Simulation summary

When the reaction Hf* + 4 Cl* + 4 HBr(g) → Hf vacancy + HfBr4(g) + 4 HCl(g) at a top Hf atom (originally bonded to 4 O and 3 Cl) on chlorinated m-HfO$_{2}$($\bar{1}$11) with 9.2 Cl/nm² (1.31 nm² supercell) is calculated with ωB97M-V//r2SCAN+rVV10 (remark: r2SCAN+rVV10 missed its lab check on which materials etch; includes the strain of a crowded layer; may include a rearrangement of the surface), the overall reaction energy per atom removed is 1.78 eV.
When gaseous Mo(iPrCp)2 (name: bis(isopropylcyclopentadienyl)molybdenum) is calculated with B2GP-PLYP-D3(BJ)//ωB97X-D3(BJ) (remark: the singlet is spin-contaminated, so the true gap is probably about twice this), the triplet-to-singlet electronic energy change is 0.25 eV.
When CH$_{3}$CC adsorbed on Ru(0001) with an O precoverage of 9.8 nm⁻² (supercell area of 1.02 nm²) is calculated with rev-vdW-DF2 (remark: this method missed its lab check on clean surfaces), the formation energy referenced to gas-phase CH$_{4}$ and H$_{2}$ is 3.33 eV and the adsorption energy penalty vs. the clean surface (positive = weaker binding) is 1.10 eV.
We ran DFT (PBEsol) on the band of the bend of OH bonded to two Zr (the lower in wavenumber of 2 such; 2 modes per cell) at the reacting site after the step O-H* + HfCl4 → O-HfCl3* + HCl on hydroxylated m-ZrO$_{2}$($\bar{1}$11) with 4.5 bridging OH/nm² (1.3 nm² surface cell) (remark: not checked against measurements; the product may have lower forms; rough, from few k-points) and found that its I$_{IR}$ per cell (in-plane, x + y) is 630 km/mol.